Computed values

PBE predicts that WGeSi (Amm2, No. 38) has an average volume per atom of 14.6 Å3/atom. PBE gives Ho2Ni3B6 (Cmmm, No. 65) a ΔH_f of -0.58 eV/atom. PBE predicts that titanium orthosilicate (Cmmm, No. 65) (biaxially strained by +1% in the (001) plane) has a lowest ω_opt(Γ) (< 0 if imaginary) of -83.55 1/cm. r²SCAN gives Ga3ScO6 (R3, No. 146) an incompressibility of 216 GPa. RPBE gives ordered AlAs0.5Sb0.5 (Pmn21, No. 31) a hole conductivity effective mass (directional harmonic mean) of 0.340 m_e. PBEsol gives Pd3AuCu4 (Pmm2) (remark: doubtful: the k-mesh, or the interpolation on it, may be too coarse) a DOS within ~0.2 eV of E_F of 0.413 states/eV per atom. PBEsol predicts that LiGaVS4 (Imma, No. 74) (biaxially strained by +3% in the (100) plane) has a magnetic moment per atom of 0.14 μB/atom. PBEsol gives Ag5CuSn2 (Pmm2, No. 25) a DOS within ~0.2 eV of E_F of 0.292 states/eV per atom. r²SCAN gives Ni2MnGa (Fm-3m) a magnetic moment per atom of 1.19 μB/atom. Experiment gives Ni2MnGa (Fm-3m) a saturation moment per atom of 1.04 μB. PBE gives ZrSiC2 (Pm, No. 6) a DOS within ~0.4 eV of E_F of 0.233 states/eV per atom. MACE-MPA-0 (machine-learned potential) gives LaLuAl2O6 (P4/nbm, No. 125) an average volume per atom of 10.6 Å3/atom. SevenNet-0 (machine-learned potential) predicts that ordered Hf0.25Zr0.75O2 (P-4m2, No. 115) (biaxially strained by -0.75% in the (001) plane) has a ΔE vs. the undeformed cell of 2.082 meV/atom and an average in-plane stress (tensile positive) of -3.846 GPa.